First-principles data

According to DFT-r2SCAN, interstitial-type H defect near the interface of a monoclinic ZrO2(001) layer on non-crystalline SiO2 (0.4 Å inside a-SiO2 from interface 1, coordinated by 1 O (q = +1) or 2 Zr (q = -1)) (remark: one site in one model; a metastable level in HSE06; the H stays a proton, with its electrons on the stack's own atoms; its depth differs with its charge; the same calculation in HSE06 missed its lab check) has a height of the 0/-1 charge-state transition level above the valence band maximum of monoclinic ZrO2 of 2.73 eV.